We ran HSE06 ΔSCF on r2SCAN+rVV10 geometries on a B atom (in BH2; bonded to 2 H, and to O of the surface) of reacted BH3 (split into BH2 (on O) and H (on Si)) on a-SiO2 functionalized with OH at 4.1 groups/nm² (coverage 0.69 per nm²) (remark: not checked against measurements; one small patch, and a learned potential made the glass; the surface is metastable, as it has a lower form; other products may be lower) and found that its B 1s binding energy shift relative to B bonded to 3 H in gas-phase BH3 is -0.38 eV. We ran r2SCAN+rVV10 on a surface Zn atom (bonded to 3 O, and to N of the adsorbate; 1.2 Å below the adsorbate-free surface's top heavy atom) beside intact adsorbed pyridine on a-InGaZnO4 functionalized with OH at 6.9 groups/nm² (coverage 0.86 per nm²) (remark: one small patch, and a learned potential made the glass; the surface is metastable, as it has a lower form; a bond of the surface opens) and found that its smallest bond length d(Zn–O) is 1.92 Å, its longest Zn–O bond length is 1.95 Å and its Zn(surface)-N(adsorbate) bond distance is 2.08 Å.